Calculated properties

With PBEsol+D3, we obtain for trigonal Mg₃H₄O₅ (P3̄m1) (under uniaxial strain of +1.6% in the [11̄00] direction) an electron effective mass of 0.41 electron masses.
Calculations on an atomically thin sheet of MgSnS₂ (uniaxial ε = +1% along the shortest lattice translation) with LDA yield an electron effective mass of 0.27 electron masses.
With GLLB-SC, we obtain for trigonal WMoS₂Se₂ (P3m1) (under uniaxial strain of +2% in the [112̄0] direction, other dimensions fixed) (remark: doubtful) an electron effective mass of 0.58 electron masses.
Calculations on rhombohedral KSbO₂ (R3̄m) with r²SCAN (remark: doubtful: the gap is so narrow that the bands may be inverted) yield an electron effective mass of 0.38 electron masses.
With GGA-PBEsol, we obtain for Ta3VO10 (Amm2) (+0.8% biaxial strain in the (001) plane) (remark: doubtful) an electron effective mass of 1.24 electron masses.
With LDA, we obtain for Ca2ScNbO6 (Pmm2) (remark: doubtful) an electron effective mass of 0.94 electron masses.
Calculations on triclinic CsKAs₂F₁₂ (P1̄) with AM05 yield an electron effective mass of 0.93 electron masses.
Calculations on VCoSi (F-43m) with r²SCAN yield an electron effective mass of 0.38 electron masses.
Calculations on orthorhombic Y₂ScAlN₄ (Pmm2) with GGA-PBE yield an electron effective mass of 0.45 electron masses.
Calculations on tetragonal PbTi₂SnO₆ (P4/mmm) (1.5 GPa) with GGA-PBE (remark: doubtful) yield an electron effective mass of 0.67 electron masses.
With PBE+D3(BJ), we obtain for orthorhombic ordered ZnSe₀.₆Te₀.₄ (Imm2) (under uniaxial strain of +1% in the [001] direction) an electron effective mass of 0.09 electron masses.
Calculations on tetragonal Pb₂HfZrO₆ (P4/mmm) with GGA-PBEsol (remark: doubtful) yield an electron effective mass of 0.26 electron masses.
Calculations on trigonal ordered ZnS₀.₅Te₀.₅ (P3m1) (ε_biax = -1.5% in the (112̄0) plane) with PBE+D3(BJ) (remark: doubtful: the gap is so narrow that the bands may be inverted) yield an electron effective mass of 0.15 electron masses.
With GGA-PBEsol, we obtain for elpasolite Cs2NaYF6 (Fm-3m) an electron effective mass of 0.45 electron masses.
Calculations on tetragonal MgLu₂O₄ (I4/mmm) with GGA-PBE yield an electron effective mass of 0.35 electron masses.
With PW91, we obtain for HfGeO4 (P-421m) (+1.2% biaxial strain in the (001) plane) an electron effective mass of 0.41 electron masses.